Computed values

crystal  symmetry  case  theory  remark  electron affinity [eV]  measured
Zn5S2Se2Te  Imm2  (100) surface, 8.0 Å film  optB88-vdW  -  3.93  -
(100)-oriented monoclinic aluminum orthoniobate surface  C2/m, monoclinic  slab thickness = 17.4 Å  DFT (PBE)  -  4.43  -
diarsenic tritelluride  -  isolated sheet  optB86b-vdW  -  4.36  -
Cd3SeS2  Cmc21  (110) surface, 6.3 Å film  HSE06@PBE  -  3.85  -
Bi2InSbTe3Se3  Cm  sheet, 1 layer  PBE+D3(BJ)  doubtful  4.62  -
BP  -  sheet  DFT-LDA  -  4.41  -
MoSeTe  P63mc, hexagonal  isolated sheet, 2 monolayers  rev-vdW-DF2  doubtful  4.96  -
(001)-oriented hafnium(IV) oxide surface  Pbca, orthorhombic  slab thickness = 15.1 Å  DFT (PBEsol)  -  3.96  HfO2 (phase not stated): electron affinity = 2.7 eV
ordered Sn0.5Ge0.5S2  -  isolated sheet  PBE+D3(BJ)  -  5.47  -
(11-20)-oriented AlBP2 surface  P3m1, trigonal  slab thickness = 10.5 Å  HSE06@PBE  -  3.78  -
CaMg2I6  C2/m, monoclinic  isolated sheet, thickness 1 layer  DFT-LDA  -  3.29  -
(11-20)-oriented ordered PbS0.5Se0.5 surface  R-3m, rhombohedral  slab thickness = 8.6 Å  RPBE  -  3.29  -